Crystal & Space group & Case & Theory & Result \\
\hline
ScNiGa2 & Cmcm, No. 63 & neutral missing nickel atom, μ_Ni at the Ni-rich limit & r²SCAN & formation energy 1.8 eV \\
AuOF & R-3 & S on F's site & r2SCAN with HSE06 band edges & zero phonon line (hole capture at charge -1) 3.07 eV; relaxation energy (hole capture at charge -1) 0.14 eV; mean phonon energy (hole capture at charge -1) 38 meV; lower bound on the Huang Rhys factor (hole capture at charge -1) 3.8; classical barrier to nonradiative capture (hole capture at charge -1) 14.90 eV; emission peak if radiative (hole capture at charge -1) 2.92 eV \\